DFT results

PBEsol run on TiTa2NbN4 (space group #10), at 6 GPa finished: cell volume per atom = 10 Å³/atom
PBEsol run on chalcopyrite CGSe, +3% strain applied along the [110] axis finished: avg. transverse strain εT = -0.901 %